Simulation summary

Er₂SrTe₄ (space group R-3m), carriers: electrons
functional: HSE06 with spin-orbit coupling where it matters, over all directions
remark: without spin-orbit coupling
CBM effective mass: 0.44 m0

2H-YCuO2 (space group P63/mmc)
functional: r²SCAN, over all directions
CBM effective mass: 0.84 m0

ZnSO4 (space group Pnma)
functional: HSE06 with spin-orbit coupling where it matters, over all directions
CBM effective mass: 0.48 m0

Pb₄B₆O₁₃ (space group I-43m)
functional: r²SCAN
CBM effective mass: 0.55 m0

NaTlBi2Ti2O8 (space group P21)
functional: r²SCAN+rVV10
CBM effective mass: 1.44 m0

BaO (space group P63/mmc)
functional: r²SCAN, without spin-orbit coupling, over all directions
CBM effective mass: 0.63 m0
experiment: BaO (phase not stated): electron mass 0.59 m_e (600 K, Hall mobility)

GaScTeO₆ (space group P4₂nm)
functional: r²SCAN+rVV10
CBM effective mass: 0.43 m0

ZnMg₂O₃ (space group I4/mmm)
functional: r²SCAN, without spin-orbit coupling, over all directions
CBM effective mass: 0.33 m0

Sn₂₃Sr₇Sb₂O₃₂ (space group P1)
functional: r²SCAN, without spin-orbit coupling, over all directions
CBM effective mass: 0.83 m0

Ge₅O₂₅As₆ (space group P-31c)
functional: r²SCAN+rVV10
CBM effective mass: 0.45 m0

Ge₂O₆Te (space group P31m)
functional: HSE06 with spin-orbit coupling where it matters, over all directions
CBM effective mass: 0.85 m0

AlCu₂BS₄ (space group I-4)
functional: r²SCAN
CBM effective mass: 0.48 m0